Calculated properties

## SnBi2S2Te2 (R3m)
r2SCAN-L results
remark: doubtful: it includes the strain energy of another functional's geometry
formation energy per atom: -0.35 eV atom⁻¹

## InSr₃O (Pm-3m)
HSE06 results
remark: doubtful: it includes the strain energy of another functional's geometry
formation energy per atom: -1.32 eV atom⁻¹